1. Ba-substituted Pbca ZrO2 (antipolar orthorhombic), Ba/(all cations) = 6.25%, compensating O vacancy site fraction = 3.12%, clamped to the polar phase's (111) plane at -2% biaxial strain, in its own lowest orientation, one quasi-random Zr30Ba2O62 cell: r²SCAN (remark: not checked against measurements) shortest edge of the pseudocubic cell 5.018 Å, middle edge of the pseudocubic cell 5.141 Å, longest edge of the pseudocubic cell 5.291 Å
2. polar Pca2₁ phase of Hf0.5Zr0.5O2 with 6.25 cat.% Al and compensating vacancies on 1.56% of O sites, clamped to the polar phase's (001) plane at +1% biaxial strain, in its own lowest orientation, one quasi-random Hf15Zr15Al2O63 cell: r2SCAN+rVV10 (remark: not checked against measurements) shortest edge of the pseudocubic cell 4.997 Å, middle edge of the pseudocubic cell 5.069 Å, longest edge of the pseudocubic cell 5.293 Å
3. Al,Mo co-doped antipolar orthorhombic Pbca ZrO2 with 12.5% Al and 6.25% Mo on the cation sites, stress-free, one quasi-random Zr26Al4Mo2O64 cell: r²SCAN (remark: not checked against measurements) shortest edge of the pseudocubic cell 5.006 Å, middle edge of the pseudocubic cell 5.054 Å, longest edge of the pseudocubic cell 5.217 Å
4. polar Pca2₁ phase of HfO2 with 12.5 cat.% Al and compensating vacancies on 3.12% of O sites, clamped to the polar phase's (111) plane at -2% biaxial strain, in its own lowest orientation, one quasi-random Hf28Al4O62 cell: r²SCAN (remark: not checked against measurements) shortest edge of the pseudocubic cell 4.947 Å, middle edge of the pseudocubic cell 5.012 Å, longest edge of the pseudocubic cell 5.228 Å
5. O-deficient antipolar orthorhombic (Pbca) ZrO2 with 3.12% of the O sites vacant, uncompensated, clamped to the polar phase's (111) plane at +2% biaxial strain, in its own lowest orientation, Zr32O62 cell: GGA-PBEsol (remark: not checked against measurements) shortest edge of the pseudocubic cell 5.077 Å, middle edge of the pseudocubic cell 5.089 Å, longest edge of the pseudocubic cell 5.294 Å
6. tetragonal (P42/nmc) HfO2 doped with Sr on 3.12% of the cation sites, with compensating vacancies on 1.56% and uncompensated vacancies on 3.12% of the O sites, stress-free, one quasi-random Hf31SrO61 cell: r²SCAN (remark: not checked against measurements; the tetragonal cell is distorted, and is tetragonal only on average) shortest edge of the pseudocubic cell 5.084 Å, middle edge of the pseudocubic cell 5.094 Å, longest edge of the pseudocubic cell 5.159 Å
7. polar Pca2₁ ZrO2 with cation-site fractions of 6.25% Al and 6.25% Ta, clamped to the polar phase's (001) plane at -2% biaxial strain, in its own lowest orientation, one quasi-random Zr28Al2Ta2O64 cell: r2SCAN+rVV10 (remark: not checked against measurements) shortest edge of the pseudocubic cell 4.919 Å, middle edge of the pseudocubic cell 5.167 Å, longest edge of the pseudocubic cell 5.283 Å
8. antipolar orthorhombic (Pbca) ZrO2 with Sc on 3.12% of the cation sites and H on 1.56% of the anion sites, stress-free, one quasi-random Zr31ScO63H cell: r2SCAN+rVV10 (remark: not checked against measurements) shortest edge of the pseudocubic cell 5.031 Å, middle edge of the pseudocubic cell 5.085 Å, longest edge of the pseudocubic cell 5.255 Å